DFT results

PBEsol gives LiIrGa2 (space group Fm-3m) (remark: not checked against measurements) a squared Drude plasma energy of 55.1 eV². r²SCAN predicts that Al4Ca (space group I4/mmm) (remark: not checked against measurements) has a (ħω_p,a)² of 28.2 eV² and a squared Drude plasma frequency (ħω_p)² along c of 9.06 eV². RPBE gives CuAl2-type AgIn2 (remark: not checked against measurements) a (ħω_p,a)² of 57.4 eV² and a squared Drude plasma frequency (ħω_p)² along c of 48.8 eV². r²SCAN predicts that AuCu3-type In3Y (remark: not checked against measurements) has a squared Drude plasma energy of 43.0 eV². RPBE predicts that B20 cobalt monosilicide (space group P213) (remark: not checked against measurements) has a squared Drude plasma energy of 0.638 eV². r²SCAN predicts that NiSi (space group Pmmn) (with the a axis shorter than b) (remark: not checked against measurements) has a (ħω_p,a)² of 24.5 eV², a squared Drude plasma frequency (ħω_p)² along b of 23.2 eV² and a squared Drude plasma frequency (ħω_p)² along c of 29.9 eV².